DFT results

compound; symmetry; system; functional; remark; result
AlCpI2 adsorbed on Al-terminated θ-CuAl2(001); -; -; rev-vdW-DF2; "this method missed its lab check; an adsorbate has partly split"; "adsorption energy E_ads (negative = bound) -2.13 eV; ΔE_f [Al(s), CH4(g), HI(g), H2(g) reference] 1.75 eV"
amorphous oxide of In and Zn in the atomic ratio 1:5; -; Zn atom (bonded to 4 O at 1.95 to 2.00 Å) (the lower in coupling of 2 such), pristine, quenched model 1; r2SCAN with semicore states; "such values missed their lab check; a learned potential made the glass"; ⁶⁷Zn quadrupole coupling constant (C_Q) 6.4 MHz
the gas-phase reaction AlH2(CF3) → AlH2 + CF3; -; -; a collision-limit estimate on ωB97M-V//PBE0-D3(BJ); not checked against measurements; "upper limit of log10 k∞ (k∞ in s⁻¹) at 200 °C -20.5; upper limit of log10 k∞ (k∞ in s⁻¹) at 300 °C -13.9; upper limit of log10 k∞ (k∞ in s⁻¹) at 400 °C -9.3"
NH3 adsorbed on amorphous Al2O3 with 7.2 OH per nm²; -; coverage 0.90 per nm², intact; RPBE-D3//r2SCAN+rVV10; "not checked against measurements; one small patch, and a learned potential made the glass; the surface is metastable, as it has a lower form"; adsorption energy (negative if bound) -1.10 eV
monoclinic HfO2(010) between TiN(001) electrodes; -; "O atom (bonded to 3 Hf at 2.07 to 2.16 Å; 2.0 Å from the defect's centre; 3.6 Å into the monoclinic HfO2(010) from the electrode's outer plane) at an O vacancy (2.0 Å into the monoclinic HfO2(010) from the electrode's outer plane) in a stack"; LAK ΔSCF on r2SCAN geometries; "atoms' shifts narrowly missed their lab check; one small model of the interface; the stack has a lower, rebuilt form; the oxide's binding energies are probably too high"; binding energy of the oxygen 1s core level from the Fermi energy, calibrated using one experimental line 531.02 eV
stack of α-In2Se3 (fourfold side down), α-In2Se3 (fourfold side up) and α-In2Se3 (fourfold side down) (bottom to top) in AbBcA BaCcB CaAbC stacking; -; bottom-up stacking notation, uppercase anions; optB86b-vdW; not checked against measurements; "vertical distance between the adjacent surface atomic planes of layers 1 and 2, counted from the bottom 2.926 Å; vertical distance between the adjacent surface atomic planes of layers 2 and 3, counted from the bottom 3.026 Å"
Ru(0001) (clean surface); -; inhibitor layer of methoxytrimethylsilane (bound by SiMe3(OMe) → SiC4H11O* + ½ H2), cell footprint 1.57 nm²; optB88-vdW//r2SCAN+rVV10; "r2SCAN+rVV10 missed its lab check on layers' densities and losses; a molecule has in effect broken"; saturation packing density, limited by available sites or by a loss of over 0.9 eV in energy gain relative to the first molecule 2.5 molecules per nm²
amorphous HfF4; -; reaction Hf* + 4 F* + 2 HBr(g) → Hf vacancy + HfF2Br2(g) + 2 HF(g) at a top Hf atom (originally bonded to 6 F), 1.39 nm² cell; r2SCAN+rVV10; "this method missed its lab check on which materials etch; one site of one small amorphous model"; overall energy of reaction per atom etched 3.36 eV
ruthenium aluminide; Pm-3m; antisite mixing between the sublattices, chemical long-range order 0.51 on a scale from 0 for random to 1 for ordered; DFT-PBEsol; -; "mass density 7.80 g/cc; volume dilatation referred to a perfect lattice of as many sites (uncertain by no less than 0.5 percentage points) 3.4 %"
In-Ga-Zn oxide (amorphous, 5:1:6 metal atomic ratio); -; Zn atom (bonded to 4 O at 1.95 to 2.00 Å) (the lower in coupling of 2 such), pristine, quenched model 1; r2SCAN with semicore states; "such values missed their lab check; a learned potential made the glass"; ⁶⁷Zn quadrupole coupling constant (C_Q) -8.4 MHz
a free-standing (210) film of 9 cation layers cut from rock salt (Fm-3m) MgO; -; bare; r2SCAN+rVV10; "not checked against measurements; the k-mesh can miss a band edge"; E_ea relative to the bulk conduction-band edge (mean of both sides) -0.11 eV
O vacancy near the amorphous HfO2/amorphous InGa3Zn2O8 interface; -; site with 2 Hf, 1 In and 1 Zn neighbors in amorphous HfO2, 0.1 Å away from interface 2; DFT-HSE06; "one site in one model; one charge is only metastable; the defect moves or rebonds away from this site; not converged with the cell's size; a lower structure may be missing; this method missed its lab check; includes rebonding"; "optical (vertical) transition level ε_opt(+1→+2) with respect to the valence band maximum of amorphous InGa3Zn2O8 1.67 eV; mass-weighted distortion ΔQ (+2/+1) 24.6 amu^½ Å"
S-substitutional Te in freestanding ML 2H-MoS2; -; -; DFT-HSE06; such sites, shapes and spins missed their lab check; "net spin polarization N_↑ − N_↓ in the 0 charge state 0.0 Bohr magnetons; Te–Mo bond length to the nearest neighbor (q = 0) 2.69 Å; Bader charge of the Te atom in charge state 0 -0.10 e"
Σ11 (77-1)/(-5-57)[1-10] asymmetric tilt grain boundary in fcc Ag; -; -; r2SCAN + Landauer transport; "this method missed its lab check; a lower structure may exist"; "RA 0.173 fΩ m²; mean electron reflectivity seen from the (77-1) grain 15.2 %; mean electron reflectivity seen from the (-5-57) grain 11.4 %; Landauer–Büttiker conductance per unit area 0.7670 ×10¹⁵ S/m²"
gaseous GeMe2(SiMe3); -; name: dimethyl(trimethylsilyl)germanium; ωB97M-V//ωB97X-D3(BJ); not checked against measurements; adiabatic EA 1.37 eV
N-decorated O vacancy near the interface of amorphous Al2O3 on amorphous InGa3Zn2O8; -; distance from interface 1 into the amorphous InGa3Zn2O8: 1.1 Å; DFT-HSE06; "one site in one model; the glass itself may hold the carrier; includes a wider rearrangement of the stack; this method missed its lab check"; +2/-1 CTL referenced to the VBM of amorphous InGa3Zn2O8 2.15 eV
initially clean rutile SnO2(110) with 7.0 O atoms per nm² each replaced by 2 Cl atoms; -; simulation cell with a 1.29 nm² cross-section parallel to the surface; r2SCAN+rVV10; "a rebuilt layer, which a real surface needn't reach; sensitive to the slab's thickness"; "E_HOMO of the slab's top half (vs. vacuum level) -7.17 eV; LUMO energy of the top half of the slab with respect to the vacuum level -6.19 eV"
hydrogenated amorphous silicon carbide (a-SiC:H, 42 at.% H, Si40C44H60 cell); -; reaction Si-H + HCl → Si-Cl + H2 of one molecule with one Si-H bond, bond with the minimum transition-state energy among those sampled; rev-vdW-DF2 on r2SCAN+rVV10 geometries; "barely checked against measurements; the glass is a bond-switching model; probably about 0.2 eV too low, to judge by coupled cluster on molecules"; energy barrier relative to the most stable pre-reaction complex at the bond 0.56 eV
the aqueous cleavage of the Si-Ge bond of Si(OSiH3)3-GeH3 (a cluster model of SiGe under its native oxide) by HF2⁻; -; 3 further explicit waters, etchant at 1 mol/L, associative path; LC-ωPBE-D3(BJ)/SMD//B3LYP-D4; this method missed its lab check; "G(reactant complex) − G(separated reactants) at 25 °C 38.6 kJ/mol; relative Gibbs energy of TS1 (Si-F formation, 25 °C, separated reactants taken as zero) 54.1 kJ/mol; ΔG of the first intermediate (adduct) vs. separated reactants at 25 °C 40.8 kJ/mol; ΔG‡(TS2) with respect to the separated reactants for Si–Ge bond scission at 25 °C 79.2 kJ/mol; second-intermediate free energy referenced to the free reactants (bond broken, entering group bonded to the centre, 25 °C) 49.0 kJ/mol; ΔG(separated reactants → TS3) at 25 °C with 2 H transfers in TS3 57.1 kJ/mol"
CaZrO3 with the perovskite structure; -; (110) film, +2% biaxial epitaxial strain, Pnma; r2SCAN+rVV10; not checked against measurements; "average Ca bond length 2.449 Å; shortest nearest-neighbour bond length at Ca sites 2.327 Å; effective CN of Ca atoms 6.2; maximum deviation of calcium from its ideal crystallographic position 0.32 Å; average Zr bond length 2.105 Å; shortest nearest-neighbour bond length at Zr sites 2.089 Å"
an isolated pair of neutral Co and W atoms; -; lowest electronic state found, relative to the separate atoms; scalar-relativistic Hartree-Fock; not checked against measurements; "pair interaction energy at an interatomic distance of 0.3 Å 10880.2 eV; pair interaction energy at an interatomic distance of 0.35 Å 7187.4 eV; pair interaction energy at an interatomic distance of 0.4 Å 4844.4 eV; pair interaction energy at an interatomic distance of 0.45 Å 3370.9 eV; pair interaction energy at an interatomic distance of 0.5 Å 2412.3 eV; pair interaction energy at an interatomic distance of 0.6 Å 1296.0 eV"
Mo(EtCp)2 adsorbed on Mo(110); -; -; rev-vdW-DF2; this method missed its lab check; formation energy relative to Mo(s), CH4(g) and H2(g) 10.15 eV
a single Si adatom on θ-TaN(0001), with a full layer of NH in the places of the next N; -; -; transition-state theory on rev-vdW-DF2; "the same calculation in r2SCAN+rVV10 missed its lab check on barriers; an idealized termination; the prefactor is assumed, and may be tenfold off"; "single-path hopping rate in the most favourable direction at 25 °C 19 s⁻¹; single-path hopping rate in the most favourable direction at 100 °C 4900 s⁻¹; single-path hopping rate in the most favourable direction at 250 °C 3e+06 s⁻¹; single-path hopping rate in the most favourable direction at 400 °C 1.1e+08 s⁻¹"
amorphous In-Zn oxide (In:Zn = 1:3); -; "O atom (bonded to 2 In and 2 Zn; 3.97 Å from the defect) at interstitial H (charge -1; as a hydroxyl; nearest metals Zn at 2.4 Å, In at 2.5 Å, Zn at 2.6 Å, In at 2.6 Å and Zn at 2.8 Å)"; DFT-r2SCAN; "not checked against measurements; a learned potential made the glass; metals trap two of the electrons, and in HSE06 such forms are almost never as stable as charge +1; includes a lasting rearrangement of the glass; without the cell's charged background, about 0.2 eV higher per unit of positive charge; with the core hole its sign may differ"; "ΔE_B(O 1s, initial state) with respect to the pristine-film O average 0.06 eV; initial-state contribution to the O 1s binding energy shift, referenced to the same atom with no defect present -0.16 eV"
isolated Cr atom on defective free-standing ML 1H-MoTe2 (one V_Te, upper Te sublayer); -; as adsorbed, incident from above, supercell with 62 atoms in the sheet; r2SCAN+rVV10; -; "highest occupied eigenvalue aligned to the electrostatic vacuum potential on the atom's side -4.85 eV; LUMO energy referenced to vacuum at the atom-bearing face -4.30 eV"
amorphous In-Ga oxide (In:Ga = 3:1); -; "O atom (bonded to 4 In; 2.74 Å from the defect) at interstitial H (charge -1; as a hydroxyl; nearest metals In at 2.6 Å, In at 2.6 Å, In at 3.2 Å, Ga at 3.2 Å and In at 3.3 Å)"; DFT-r2SCAN; "such values missed their lab check; a learned potential made the glass; it may ionize in a larger cell; metals trap two of the electrons, and in HSE06 such forms are almost never as stable as charge +1"; "¹⁷O quadrupolar coupling constant C_Q 1.86 MHz; asymmetry parameter of the nuclear quadrupole interaction 0.46"
clean Si(001)-(2×1); -; "reaction Si3H8(g) → SiH(SiH3)2* + H* (dissociative adsorption; SiH(SiH3)2 goes to the Ge atom and H to the Si atom) at the two atoms of one dimer (bare Si and bare Ge), cell cross-section 2.36 nm² parallel to the surface"; transition-state theory on rev-vdW-DF2//r2SCAN+rVV10; r2SCAN+rVV10 missed its lab check on barriers; "log10 k (s⁻¹) for barrier crossing from the adsorbed state, 800 °C 9.9; log10 k (s⁻¹) for barrier crossing from the adsorbed state, 1000 °C 10.1"
CCH2CH2CHCCH2CHC on Ir(211); -; -; rev-vdW-DF2; this method missed its lab check; formation energy with CH4(g) and H2(g) as reference states 5.91 eV
precursor complex in the gas-phase ligand metathesis of Al(CH3)2Cl with SiH3N(CH3)2 yielding Al(N(CH3)2)(CH3)2 and SiH3Cl; -; spin singlet; PW6B95-D3(BJ)//ωB97X-D3(BJ); not checked against measurements; 298 K enthalpy referenced to the isolated reactants -109.0 kJ/mol
amorphous In-Ga-Zn oxide (In:Ga:Zn = 5:1:3); -; "In atom (bonded to 6 O; 3.02 Å from the defect) at interstitial H (charge +1; as a hydroxyl; nearest metals In at 2.5 Å, In at 2.6 Å, In at 2.7 Å, In at 2.7 Å and In at 3.0 Å)"; LAK on r2SCAN geometries; "such values missed their lab check, which had only other elements; a learned potential made the glass"; indium-115 quadrupolar coupling C_Q 117 MHz
3-layer WS2 nanosheet with mirror-symmetric AbA–BcB–AbA stacking; -; bottom-up stacking notation, uppercase anions; rev-vdW-DF2; not checked against measurements; "atom-averaged electrostatic potential of layer 2 minus that of layer 1 (counting from the bottom) -51.6 mV; atom-averaged electrostatic potential of layer 3 minus that of layer 2 (counting from the bottom) 51.6 mV"
a-InGaZnO4 at a low density of 5.24 g/cm³; -; "O atom (bonded to 2 Ga and 1 Zn; 3.84 Å from the defect) at an O vacancy holding one H (charge -1; as H on metal; the missing O was bonded to 2 Ga and 1 Zn; nearest metals Ga at 1.7 Å, Ga at 1.8 Å, Zn at 3.1 Å, Zn at 3.3 Å and In at 3.4 Å)"; DFT-r2SCAN; "such values missed their lab check; a learned potential made the glass; metals trap two of the electrons, and in HSE06 such forms are almost never as stable as charge +1"; "¹⁷O quadrupolar coupling constant C_Q 5.12 MHz; asymmetry parameter of the nuclear quadrupole interaction 0.47"